{"compound": "MgHgZn2Te4", "space_group": "I-4", "system": "Li substituting for Zn (site 1 of 2), 1 in 8", "method": "r²SCAN", "remark": "doubtful", "ΔE_sub [eV]": -0.05}
{"compound": "Mg4 Sr5 Zn1", "space_group": "No. 123", "system": "aluminum replacing zinc (Al_{Zn}), 1 in 4", "method": "r2SCAN+SOC", "remark": "doubtful: it includes the strain energy of another functional's geometry", "ΔE_sub [eV]": -0.01}